Computed values

| crystal | space group | system | method | remark | result |
|---|---|---|---|---|---|
| a-InZnO (In:Zn = 2:1) | - | O atom (bonded to 4 In; 2.84 Å from the defect) at an O vacancy holding one H (charge -1; as H on metal; the missing O was bonded to 3 In; nearest metals In at 1.7 Å, In at 1.9 Å, In at 2.2 Å, In at 3.3 Å and In at 3.7 Å) | LAK on r2SCAN geometries | such values missed their lab check; a learned potential made the glass; it may ionize in a larger cell; metals trap two of the electrons, and in HSE06 such forms are almost never as stable as charge +1 | electric quadrupole coupling constant C_Q of the O-17 nucleus -1.64 MHz |
| dissociation of adsorbed SiHF2 into adsorbed SiF2 and H on the Si/Ti-terminated Ti5Si3(0001) surface | - | - | r2SCAN+rVV10//rev-vdW-DF2 | the same calculation in rev-vdW-DF2 missed its lab check; run without spin, with rev-vdW-DF2's change with spin added; the program warned about an electronic state | ETS − EIS, with the adsorbed reactant as initial state 0.47 eV |
| α-GaN | - | Be–vacancy defect pair (Be(Ga)–V(N)), charge +1, spin 1/2, about C3v symmetry, nucleus: Ga with 4 N at 1.94 to 1.95 Å, 3.22 Å from the atom with the most spin | PBEsol on HSE06 geometries | this charge is never the stable one | nuclear quadrupole coupling constant (NQCC) of gallium-69 -3.47 MHz; local spin population from Voronoi analysis 0.005 electrons |
| InHCl2 + SiH4 → InH2Cl + SiH3Cl ligand-exchange transition state in the gas phase | - | singlet pathway | ωB97X-D3(BJ) | - | length of the developing silicon–chlorine bond 2.38 angstrom; BO_Mayer(Si–Cl) of the forming bond 0.63 |
| reaction Co(iPr-amd)2* → Co(CH3CH(CH2)NC(CH3)NCH(CH3)CH3)(iPr-amd)* + H* on Co/Si-terminated CoSi(100) precovered with 10.2 H per nm² | - | 1.56 nm² cell, iPr-amd: N,N'-diisopropylacetamidinate | RPBE//rev-vdW-DF2 | the clean surface was searched harder than the layer; may be bound too weakly, as this method favours another spin | transition-state destabilization relative to the clean surface, both energies referenced to the gas (positive = less stable) 2.64 eV |
| polar orthorhombic (Pca21) ZrO2 with Y on 6.25% of the cation sites and W on 3.12% of the cation sites | - | stress-free, one quasi-random Zr29Y2WO64 cell, single domain, axis 1 the long one and 3 along the polarization as counted from fluorite | r2SCAN+rVV10 | - | e33 (clamped-ion) 0.65 C/m2; internal-strain part of the piezoelectric stress constant e33 -2.40 C/m2; elastic constant C33 without internal-strain relaxation 420 GPa |
| amorphous In-Ga oxide (In:Ga = 1:2) | - | O atom (bonded to 3 In and 1 Ga; 3.75 Å from the defect) at an O vacancy (charge +2; the missing O was bonded to 2 In and 1 Ga; nearest metals Ga at 2.0 Å, In at 2.1 Å, In at 2.5 Å, In at 3.0 Å and In at 3.2 Å) | LAK on r2SCAN geometries | such values missed their lab check; a learned potential made the glass; the sign means little, as η is near 1 | electric quadrupole coupling constant C_Q of the O-17 nucleus 4.92 MHz |
| monoclinic ZrO2 | P2_1/c, No. 14 | Zr self-interstitial (Zr(i)), net magnetization 0 μB (q = +2), 1 μB (q = +1) | r²SCAN | a lower electronic state was found; such energies were too low in their lab check | vertical emission energy for radiative capture of an electron by the defect in charge state +2 0.26 eV; vertical photoionization energy for electron emission from charge state +1 1.64 eV |
| a single Ni adatom on Au(111) under 1.5% of biaxial tension | - | - | transition-state theory on PBEsol with r2SCAN+rVV10's prefactor | not checked against measurements; the prefactor is assumed, and may be tenfold off | exchange rate per path with a surface atom at 25 °C 0.079 s⁻¹; exchange rate per path with a surface atom at 100 °C 44 s⁻¹; exchange rate per path with a surface atom at 250 °C 59000 s⁻¹; exchange rate per path with a surface atom at 400 °C 3.2e+06 s⁻¹ |
| the gas-phase protolysis In(CH3)2(OH) + H2O → In(CH3)(OH)2 + CH4 | - | - | transition-state theory with Eckart tunneling on PW6B95-D3(BJ)//ωB97X-D3(BJ) | the same calculation in ωB97M-V missed its lab check on rates | log₁₀[k∞(100 °C)/(cm³ molec⁻¹ s⁻¹)] -22.0; log₁₀[k∞(200 °C)/(cm³ molec⁻¹ s⁻¹)] -20.3; log₁₀[k∞(300 °C)/(cm³ molec⁻¹ s⁻¹)] -19.2; log₁₀[k∞(400 °C)/(cm³ molec⁻¹ s⁻¹)] -18.3 |
| zinc-blende GaAs | - | Zn–vacancy defect pair (Zn(Ga)–V(As)), net spin moment: 1 μB for charge +1, 0 μB for charge 0, metastable defect configuration for charge 0 | DD-r2SCAN | one charge is never the lowest (negative U); one vibration describes it poorly; from an extrapolated curve; such values missed their lab check | Huang–Rhys factor for lattice relaxation after the charge-state change 0 → +1, evaluated in charge state +1 67 |
| am-HfO2 with a surface F concentration of 6.7 at./nm² | - | reacted NF3 (split into NO (with O from the slab, with no bond to the surface) and 3 × F (on Hf)), at a coverage of 0.84/nm² | r2SCAN on r2SCAN+rVV10 geometries | one small patch, and a learned potential made the glass; the surface is metastable, as it has a lower form; other products may be lower | ΔVL on adsorption with respect to the adsorbate-free substrate -0.43 eV |